Simulation summary

At the r2SCAN+rVV10 with HSE06 band edges level, a P-3m1 Ti2O(0001) contact on F-43m InAs(111)A (remark: this method failed a lab check: a barrier's change between two metals on one substrate) shows a φBn of 0.0353 eV and a φBp of 0.255 eV.

According to r2SCAN+rVV10 with HSE06 band edges, a W(100) contact to monolayer PtSe2 (remark: the sheet didn't stay whole; this method failed a lab check: a barrier's change between two contacts, against spectra) has a φBn of 1.85 eV and a φBp of -0.106 eV.

At the r2SCAN+rVV10 with HSE06 band edges level, an I-4 Ni3P(100) contact on Pnma ThS2(100) (remark: this method failed a lab check: a barrier's change between two metals on one substrate) shows a φBn of 0.0697 eV and a φBp of 1.58 eV.

At the r2SCAN+rVV10 with HSE06 band edges level, Mo(110) bonded to corundum-type Al2O3(01−12) shows a φBn of 3.68 eV.

According to r2SCAN+rVV10 with HSE06 band edges, a Pnma Ni2Si(001) contact on Cmc21 K2S3(010), lattice match 3 (remark: this method failed a lab check: a barrier's change between two metals on one substrate) has a φBn of 1.07 eV and a φBp of 1.30 eV.

At the r2SCAN+rVV10 with HSE06 band edges level, a Fd-3m YNi2(111) contact on F-43m BP(110) (remark: this method failed a lab check: a barrier's change between two metals on one substrate) shows a φBn of 1.28 eV and a φBp of 0.668 eV.

According to r2SCAN+rVV10 with HSE06 band edges, Fm-3m TiC(100) on P63/mmc MnTe(11-20) (remark: this method failed a lab check: a barrier's change between two metals on one substrate) has a φBn of 0.552 eV and a φBp of 0.513 eV.

At the r2SCAN with HSE06 band edges level, Na on Ga2AsP(110) (remark: this method failed a lab check: a barrier's change between two contacts on one III–V crystal; this method failed a lab check: a barrier's change between two nitrides or other such compounds on Si or Ge) shows a φBn of 0.982 eV and a φBp of 0.826 eV.